Calculated properties

2H-tungsten ditelluride, under biaxial strain of +2.4% in the (0001) plane, other dimensions fixed by r²SCAN+rVV10 → lowest ω_opt(Γ) (< 0 if imaginary) 19.42 cm^-1
Ca6Se3Te2S (space group C2/m) by DFT-LDA → hole effective mass (harmonic mean over directions) 0.381 m0, G_Hill 35.53 GPa, Hill Young's modulus EH 87.05 GPa, max. Γ phonon freq. (computed cell) 264.9 cm^-1, Voigt-Reuss-Hill Poisson ratio ν_VRH 0.225, longitudinal sound velocity vl (polycrystalline) 4.960 km/s
CsSiSe3 (space group P-1, No. 2) by GGA-PBEsol → aggregate shear-wave velocity VS 1.229 km/s, elastic Debye temperature θD 129.4 K
CdIn2SiN4 (space group I-42m, No. 121) by mBEEF → calculated minimum direct energy gap 1.247 eV